DFT results

α-Al2O3, vacancy–lanthanum complex (V_O–La_Al), M_tot = 1 μ_B at q = -1, M_tot = 0 μ_B at q = -2
functional: DD-r2SCAN
remark: the spin is unsure; a lower electronic state was found; such values missed their lab check
optical ionization energy (vertical) for electron detrapping from charge -2: 2.19 eV
vertical optical emission energy, defect to valence band, charge -2 before capture: 7.96 eV

a-In–Ga–Zn–O with cation ratio In:Ga:Zn = 5:1:3, Zn atom (bonded to 4 O; 3.39 Å from the defect) at an O vacancy holding one H (charge -1; as H on metal; the missing O was bonded to 1 In, 1 Ga and 1 Zn; nearest metals Zn at 1.5 Å, In at 2.1 Å, Ga at 2.5 Å, Zn at 3.3 Å and Zn at 3.4 Å)
functional: HSE06 on r2SCAN geometries
remark: such values missed their lab check; a learned potential made the glass; it may ionize in a larger cell; metals trap two of the electrons, and in HSE06 such forms are almost never as stable as charge +1; the sign means little, as η is near 1
C_Q (e²qQ/h) of ⁶⁷Zn: -21.4 MHz

monoclinic ZrO2 [P21/c], vanadium (V, which isn't a vacancy) on Zr's site, charge -1, spin 1, about C1 symmetry, nucleus: O with 2 Zr at 2.03 to 2.05 Å and 1 V at 2.05 Å, 2.05 Å from the atom with the most spin
functional: PBEsol on HSE06 geometries
remark: the sign means little, as η is near 1
¹⁷O nuclear quadrupole coupling e²Qq/h: -1.21 MHz

β-Si3N4(0001) with 6.0 NH2 and 6.0 NH per nm², reaction N-H* + VCl4 → N-VCl3* + HCl (first ligand exchange), 1.50 nm² cell
functional: r2SCAN+rVV10
remark: not checked against measurements
reactant adsorption energy (negative if bound): -1.01 eV

cubic Ir [No. 225], F off-centre on a vacant Ir site, periodic simulation cell of 108 sites
functional: r2SCAN
second principal value P_2 of the elastic dipole tensor: -1.2 eV
maximum principal value of the elastic dipole P_ij: -1.2 eV

single Ir_N substitutional defect in the first atomic layer of TiN(100), relaxed Ir position: off-site
functional: BEEF-vdW on rescaled rev-vdW-DF2 geometries
remark: the same calculation in rev-vdW-DF2 missed its lab check on pure metals; run without spin, though it may be magnetic
substitutional formation energy of Ir on the N site relative to bulk Ir and NH3(g) − 3/2 H2: 2.19 eV
E_segr from a like site at 4.3 Å depth to this site (negative if exothermic): -4.56 eV

amorphous gallium zinc oxide with an atomic Ga:Zn ratio of 1:2, O atom (neighbours Ga at 1.87 Å (which has 4 O), Zn at 1.96 Å (4 O), Zn at 2.03 Å (4 O), Zn at 2.12 Å (4 O); 2.69 Å from the defect) at an O vacancy (charge +2; the missing O was bonded to 1 Ga and 2 Zn; nearest metals Zn at 2.3 Å, Zn at 2.6 Å, Ga at 2.9 Å, Zn at 3.1 Å and Zn at 3.1 Å)
functional: LAK ΔSCF on r2SCAN geometries
remark: not checked against measurements; a learned potential made the glass; without the cell's charged background, about 0.2 eV higher per unit of positive charge
XPS chemical shift ΔE_b of the O 1s level relative to its mean in the defect-free film: 0.67 eV

cubic GaAs, carbon–arsenic complex (C_As–As_Ga), charge +1, atom: As with 1 C at 2.01 Å and 3 As at 2.53 Å, part of the defect
functional: HSE06 ΔSCF on r2SCAN geometries
remark: such values missed their lab check; one k-point can split like atoms by about 0.3 eV
ΔBE(As 3d) vs. defect-free bulk: 2.31 eV